Calculated properties

orthorhombic Au$_{4}$Li$_{12}$O$_{11}$S (Amm2)
functional: PBEsol
remark: doubtful
effective mass of electrons: 1.19 m_0

trigonal C$_{2}$SiTa (P3m1)
functional: SevenNet-l3i5 (machine-learned potential)
E$_{f}$: -0.07 eV/atom

hexagonal CuNa$_{2}$O$_{4}$Sb (P$\bar{6}$m2)
functional: SevenNet-0 (machine-learned potential)
E$_{f}$: -1.11 eV/atom

VPtS4 (P2/m)
functional: LDA
average volume per atom: 16.7 Å³ per atom

SiSn (F-43m)
functional: PBE0@PBE
computed energy gap: 1.68 eV

cubic BaKNbO$_{6}$Zr (F$\bar{4}$3m), +1.6% (001) biaxial strain
functional: SevenNet-0 (machine-learned potential)
average volume per atom: 14.8 Å³ per atom

4H-Ge (P63/mmc), -2% biaxial strain in the (0001) plane
functional: PW91
strain-induced change in total energy: 9.162 meV atom⁻¹
⟨σ$_{∥}$⟩ (tension positive): -3.160 GPa

trigonal C$_{7}$GeSi$_{6}$Sn$_{2}$ (P3m1), +2.4% (0001) biaxial strain, out-of-plane dimension fixed
functional: r2SCAN+rVV10
computed energy gap: 0.00 eV

YAlO3 (I4/mcm)
functional: PBEsol
effective mass of electrons: 0.63 m_0

GaNbC2 (P63mc)
functional: PET-OMat-S (machine-learned potential)
E$_{f}$: 0.37 eV/atom

monoclinic Bi$_{2}$O$_{4}$RbTl (C2), +2% uniaxial deformation along [100]
functional: PBE+D3(BJ)
remark: doubtful: the k-points may have missed a band edge, or a crossing of bands
effective mass of electrons: 0.67 m_0

high quartz (silica)
functional: BKS (force field)
VRH shear modulus G: 23.90 GPa
Hill-averaged Young's modulus: 68.53 GPa
VRH Poisson's ratio: 0.434
longitudinal wave velocity of the polycrystalline aggregate: 9.216 km/s
isotropic aggregate V$_{S}$: 3.150 km/s
θ$_{D}$ from the mean sound velocity: 444.6 K
observed: shear modulus = 41.5 GPa (beta quartz), Young's modulus = 99.1 GPa (beta quartz), Poisson's ratio = 0.194 (high quartz, high-temperature phase), longitudinal speed of sound = 6.964 km/s (β-quartz, single crystal, 1000 K, Hill average from single-crystal constants, resonance), transverse speed of sound = 4.015 km/s (β-quartz, single crystal, 1000 K, Hill average from single-crystal constants, resonance); SiO2 (alpha-quartz, P3121): Debye temperature = 572 K (single crystal, 298 K, from elastic constants)

tetragonal Al$_{2}$BiLaO$_{6}$ (I$\bar{4}$2m), -1% uniaxial deformation along [001]
functional: LAK
effective mass of electrons: 0.32 m_0

B2 HfRu, -3% (110) biaxial strain, out-of-plane dimension fixed
functional: MACE-MPA-0 (machine-learned potential)
remark: without LO-TO splitting
maximum zone-center phonon frequency (no LO-TO splitting): 183 cm-1

monoclinic N$_{6}$Nb$_{2}$TiZr$_{3}$ (Pm), +1% uniaxial deformation along [100]
functional: PBE
largest N–ligand distance in the first coordination shell: 2.391 Å
mean lateral strain ε$_{lat}$: -0.273 %

orthorhombic Al$_{2}$InN$_{4}$Y (Cmmm)
functional: PET-MAD-S 1.6 (machine-learned potential)
lowest zone-centre optic mode frequency (negative when imaginary): -250.2 cm-1